Simulation summary

| crystal | symmetry | functional | average DOS within approximately ±0.2 eV of the Fermi level [states/eV per atom] |
|---|---|---|---|
| V2Ti2CN3 | Pmm2 | rSCAN | 0.534 |